| compound | space group | case | method | remark | result |
|---|---|---|---|---|---|
| appearance of F⁺ from gaseous ZrHF3 under electron impact (co-products: ZrHF2 + 2 e⁻) | - | - | ωB97M-V//ωB97X-D3(BJ) | not checked against measurements | thermochemical threshold Eth(0 K) 24.26 eV |
| wurtzite zinc oxide | - | vacancy-assisted diffusion of substitutional Ti on Zn sites, path: the lowest for long-range travel within one plane, charge 0 | r2SCAN meta-GGA | not checked against measurements | migration energy barrier 1.48 eV |
| Ru(chd)(CO)3 adsorbed on Al-terminated RuAl(100) | - | chd: 1,3-cyclohexadiene | optB88-vdW//rev-vdW-DF2 | the same calculation in rev-vdW-DF2 missed its lab check on binding energies; an adsorbed state has a lower form, perhaps behind a barrier | harmonic Gibbs free energy of adsorption at 10 Pa and 200 °C 0.10 eV; harmonic Gibbs free energy of adsorption at 10 Pa and 300 °C 0.42 eV; harmonic Gibbs free energy of adsorption at 10 Pa and 400 °C 0.73 eV |
| amorphous SiO2 with 4.1×10¹⁴ OH/cm² | - | reaction O-H* + MoCl5 → O-MoCl4* + HCl at a full inhibitor layer of tris(dimethylamino)(methyl)silane (bound by SiMe(NMe2)3 + H* → SiC5H15N2* + C2H7N; 1.4 per nm²), in-plane cell area 1.45 nm² | optB88-vdW//r2SCAN+rVV10 | not checked against measurements; from a constrained structure, not a true saddle; one patch of a glass that a learned potential made; the adsorbed precursor is ionized, so this holds only at about one per cell; the slab has a lower form | ETS − EIS, with the adsorbed state as initial state (IS) 0.67 eV |
| antipolar orthorhombic (Pbca) HfO2 with Al on 12.5% of the cation sites and compensating vacancies on 3.12% of the O sites, with the dopants filling adjacent cation planes in turn, normal to the polar phase's b axis | - | stress-free, Hf28Al4O62 cell | DFT-LDA | not checked against measurements | energy difference from the polar Pca2_1 phase, E − E(Pca2_1) 1.9 meV per formula unit |
| monoclinic ZrO2 | P21/c | interstitial F, net spin 1 μB at charge 0 and 0 μB at charge -1, in a metastable form at charge -1 | HISS | - | mass-weighted displacement ΔQ between charge states 0 and -1 3.45 amu^½ Å; largest single-atom relaxation between charge states 0 and -1 0.31 angstrom |
| monoclinic HfO2(-111) with hydroxyl coverages of 2.3 OH/nm² (terminal) and 2.3 OH/nm² (bridging) | - | reaction O-H* + AlEt3 → O-AlEt2* + C2H6 (first ligand exchange), in-plane supercell area 1.31 nm² | r2SCAN+rVV10 | other bonds change too | ZPE contribution to the surface reaction barrier Ea, referenced to the adsorbed reactant -0.09 eV; zero-point energy correction to the transition-state energy relative to the separated reactants -0.08 eV; zero-point energy correction to the reaction energy from the separated reactants to the separated products 0.07 eV |
| diamond cubic silicon | - | substitutional Sn next to interstitial N, charge 0, spin 1/2, about Cs symmetry, nucleus: Si with 3 Si at 2.34 to 2.37 Å and 1 Sn at 2.64 Å, 5.77 Å from the atom with the most spin | r2SCAN on HSE06 geometries | sensitive to the k-mesh | Voronoi spin population of the atom 0.083 electrons |
| a free-standing (100) film of 2 cation layers cut from polar orthorhombic (Pca21) Hf0.5Zr0.5O2 | - | polar axis c, Hf and Zr in alternate planes, bare, faces named by its polarization as cut | HSE06 on r2SCAN+rVV10 geometries | not checked against measurements | parent bulk phase energy with the monoclinic (P21/c) bulk set to zero 66.5 meV per cation |
| amorphous Al2O3 with 7.2 OH per nm² | - | MoO2Cl2 adsorbed on a full inhibitor layer of HCOOH (bound by HCOOH + OH* → CHO2* + H2O; 4.5 per nm²), 1.11 nm² cell | optB88-vdW//r2SCAN+rVV10 | not checked against measurements; one patch of a glass that a learned potential made; the slab has a lower form | molecular ΔE_ads (negative for binding) -1.07 eV |
| Zr5Pb3Si | #193 | DFT-r2SCAN optimised crystal structure | PBEsol + Boltzmann transport with a constant mean free path | the same calculation in r2SCAN missed its lab check; the mean Hall coefficient's sign depends on the scattering that is assumed | ordinary low-field Hall coefficient RH for B ∥ a at 295 K (negative for electrons) -0.350 ×10⁻¹⁰ m³/C; RH (ordinary, B → 0, B ∥ c, T = 295 K, negative if electron-like) 6.29 ×10⁻¹⁰ m³/C; ordinary Hall effect (OHE) coefficient averaged over orientations at 295 K (weak field, negative for electrons) 1.86 ×10⁻¹⁰ m³/C |
| a free-standing (0001) film of 6 cation layers cut from wurtzite (P63mc) GaN | - | 2×2 cell, with 3 × (Cl⁻ added on the positive face and H⁺ added on the negative face) per 35 Å² cell | r2SCAN+rVV10 | the same calculation in HSE06 missed its lab check; sensitive to the arrangement of H; the k-mesh can miss a band edge | ionization energy from the bulk VBM at the positive polar surface 7.97 eV; ionization energy from the bulk VBM at the negative polar surface 4.27 eV |
| amorphous Si3N4 with 4.3 NH2 and 4.3 NH per nm² | - | reaction [C3H4F3S]* + MoO2Cl2 → Cl* + [C3H4F3S]MoO2Cl at a full inhibitor layer of CF3C2H4SH (bound by CF3C2H4SH + NH2* → C3H4SF3* + NH3; 3.4 per nm²), 1.16 nm² cell, gas at 10 Pa | transition-state theory on optB88-vdW//r2SCAN+rVV10 | not checked against measurements; from a constrained structure, not a true saddle; its edge-sharing tetrahedra may be unusually reactive; one patch of a glass that a learned potential made; the slab has a lower form; the true top may be higher; with estimated vibrations | log10(r_net / s⁻¹) per site at 250 °C, competing reactions neglected 1.2; log10(r_net / s⁻¹) per site at 400 °C, competing reactions neglected 1.0; log10(r_net / s⁻¹) per site at 550 °C, competing reactions neglected 0.8 |
| aqueous conversion of [Cu(C2H7NO)2(H2O)2]²⁺ (octahedral, doublet, ligand bound by 2 alcohol OH and 2 amine N, protonated at coordinated alcohol O ×2) to [Cu(C2H7NO)2(H2O)3]²⁺ (octahedral, doublet, ligand bound by 1 alcohol OH and 2 amine N, protonated at alcohol O and coordinated alcohol O) | - | balanced by liquid water; ligand, in any protonation state: ethanolamine | ωB97M-V/SMD//B3LYP-D4 with no outer waters | not checked against measurements | Gibbs energy change under standard-state conditions at 25 °C 14.9 kJ mol⁻¹ |
| isolated slab of 6 cation layers cut parallel to the (100) plane of β-Ga2O3 (space group C2/m) | - | 12.2 × 3.0 × 5.8 Å cell setting, +2% equibiaxial strain, adsorbate-free | r2SCAN+rVV10 | not checked against measurements | CN_eff (cation layer 1 from the surface, two-face average) 4.4; CN_eff (cation layer 2 from the surface, two-face average) 4.9; CN_eff (cation layer 3 from the surface, two-face average) 4.9 |
| amorphous InGaZnO4 with a low mass density of 5.53 g cm⁻³ | - | Zn atom (bonded to 4 O; 3.84 Å from the defect) at an O vacancy (charge 0; the missing O was bonded to 2 Ga and 3 Zn; nearest metals Zn at 1.7 Å, Ga at 1.7 Å, Ga at 2.3 Å, Zn at 2.4 Å and Zn at 2.5 Å) | r2SCAN meta-GGA | such values missed their lab check; a learned potential made the glass; the sign means little, as η is near 1 | C_Q(⁶⁷Zn) 16.7 MHz; quadrupolar asymmetry parameter ηQ 0.95 |
| *N(CH3)2 → *CH3NCH2 + *H on the Hf/N-terminated HfN(100) facet | - | - | harmonic transition-state theory on RPBE//rev-vdW-DF2 | the program warned about an electronic state; the barrier may be too low, as DFT didn't follow the whole path | log10 of the forward rate constant in s⁻¹ at 200 °C 2.2; log10 of the forward rate constant in s⁻¹ at 300 °C 3.9; log10 of the forward rate constant in s⁻¹ at 400 °C 5.1; log10 of the reverse rate coefficient in s⁻¹ per surface site at 300 °C, for unit coverages of the reacting species 4.4 |
| single Sr impurity in carbon-doped silicon oxide (SiCOH) with 25% CH2 bridging | - | Fermi energy at midgap | r2SCAN meta-GGA | not checked against measurements; the glass is a bond-switching model | preferred charge state 2 e |
| the gas-phase reaction RuHF4 → RuF3 + HF | - | - | ωB97M(2)//PBE0-D3(BJ) | not checked against measurements | ΔrH(298 K) -11.6 kJ mol⁻¹ |
| gas-phase dissociative ionization e⁻ + Ta(NtBu)(NEt2)3 → Ta(NEt2)3 + NtBu⁺ (rearranged) + 2 e⁻ | - | - | B2GP-PLYP-D3(BJ)//ωB97X-D3(BJ) | not checked against measurements | thermochemical threshold Eth(0 K) 12.53 eV |
| non-crystalline In–Ga–Zn oxide with [In]:[Ga]:[Zn] = 1:3:2 | - | O atom (bonded to 1 In, 1 Ga and 2 Zn at 1.90 to 2.16 Å), defect-free quenched configuration #5 | LAK on r2SCAN geometries | such values missed their lab check; a learned potential made the glass | ¹⁷O quadrupole coupling C_Q (eQV_zz/h) 2.88 MHz |
| gas-phase reaction AlHBr2 → AlBr + HBr | - | - | PBE0-D3(BJ) | - | absolute value of the TS imaginary frequency 864 1/cm; dTS(Al-H), breaking bond 1.701 angstrom; dTS(Al-Br), breaking bond 2.689 angstrom; dTS(Br-H), forming bond 1.787 angstrom |
| amorphous In-Ga-Zn oxide (In:Ga:Zn = 1:1:2) | - | In atom (neighbours O at 2.07, 2.12, 2.16, 2.26 and 2.40 Å; nearest metal Ga at 2.85 Å; 2.25 Å from the defect) at an O vacancy (charge +1; the missing O was bonded to 1 In and 2 Ga; nearest metals Ga at 1.8 Å, In at 2.3 Å, Ga at 3.0 Å, Zn at 3.1 Å and Ga at 3.4 Å) | HSE06 on r2SCAN geometries | not checked against measurements; a learned potential made the glass; it may ionize in a larger cell; this method's Ga and In couplings were 30 to 70% too small in two measured radicals; the isotropic part lacks core polarization; this form is never the stable one in HSE06 | isotropic part of the ¹¹⁵In hyperfine tensor 1199 MHz; weakest principal hyperfine coupling to the indium-115 nucleus 1160 MHz; A_mid(¹¹⁵In) (hyperfine principal value of intermediate magnitude) 1163 MHz; principal hyperfine parameter Aii of ¹¹⁵In (largest in magnitude) 1273 MHz |
| model 2 of an O vacancy with added 2 H near the a-SiO2/a-InGaZnO4 interface | - | within non-crystalline SiO2, 1.7 Å from interface no. 1 | HISS | one site in one model; one charge is only metastable; the passivant doesn't stay bonded at the defect; includes a wider rearrangement of the stack; an unsure charge correction; its depth differs with its charge; the same calculation in HSE06 missed its lab check | (+4/+3) charge transition level above the VBM of amorphous InGaZnO4 5.57 eV |